First-principles data

PBEsol gives As1 Bi3 Ge2 Zn2 (space group C2) (at the lattice parameters of Zn2Sn2Bi3As) a lowest Γ-point phonon frequency excluding acoustic modes (imaginary reported as negative) of 39.74 cm⁻¹.